First-principles data

Crystal  Symmetry  System  Functional  Remark  Result
KLaW2O8  C2/m  -  DFT (r2SCAN)  -  theoretical E_P at the smallest direct gap 0.04 eV
half-Heusler ScRhTe  -  -  DD-RSH-CAM with spin-orbit coupling  -  theoretical band gap 0.76 eV
ordered In0.125Ga0.875N  Cm, monoclinic  -  Boltzmann equation in r²SCAN  -  anisotropy factor κ_lat(max)/κ_lat(min) at T = 300 K from the BTE with the r2SCAN meta-GGA 1.09; lattice thermal conductivity along the least conductive direction at 300 K (BTE, r2SCAN) 90.16 W/(m·K); mean ratio of phonon line width to phonon frequency at 300 K (DFT-BTE, r2SCAN) 0.20 %; direction-averaged lattice contribution to the thermal conductivity at 300 K from Boltzmann transport theory at the r2SCAN level 95.14 W/(m·K)
NiMnSb2O6  C2/c, monoclinic  -  r²SCAN+U  without scattering by spins  a-axis lattice thermal conductivity κ_lat at 300 K (r2SCAN+U, phonon BTE) 4.56 W/(m·K); lattice thermal conductivity along the b axis at 300 K (BTE, r2SCAN+U) 4.11 W/(m·K); c-axis lattice thermal conductivity at 300 K from the Boltzmann transport equation with r2SCAN+U 5.97 W/(m·K); maximum directional κ_L at 300 K from the r2SCAN+U phonon Boltzmann transport equation 6.01 W/(m·K); directionally averaged isotopically pure lattice thermal conductivity κ_lat at 300 K from the Boltzmann transport equation with r²SCAN+U 4.81 W/(m·K)
MgMnTe2  P-4m2, tetragonal  -  DFT (r2SCAN)  without scattering by spins  lattice thermal conductivity along the a axis at 300 K from the Boltzmann transport equation with r2SCAN 12.23 W/(m·K); lattice contribution to the thermal conductivity along b at 300 K (Boltzmann transport, r2SCAN meta-GGA) 12.23 W/(m·K); c-axis phonon thermal conductivity κ_ph at T = 300 K (Boltzmann transport equation, r²SCAN meta-GGA) 13.14 W/(m·K); mean κ_lat at 300 K with no phonon–isotope scattering (r2SCAN phonon BTE) 12.93 W/(m·K); lattice contribution to the thermal conductivity at 300 K, maximized over direction (Boltzmann equation, r2SCAN functional) 13.14 W/(m·K)
Sr3Nb4O12  Im-3m, cubic  (100) slab  DFT (r2SCAN)  -  surface energy σ 1.14 J m⁻²
Ag2CuTaTe4  P-42m  -  r²SCAN+rVV10 with independent particles and HSE06's gap, at long wavelengths  -  static birefringence Δn (IPA) 0.115; static refractive index in the independent-particle approximation 2.86
Zr3Ni3Sb4  I-43d  (211) surface, no spin  DFT (r2SCAN)  may be polar  surface energy σ 1.34 J m⁻²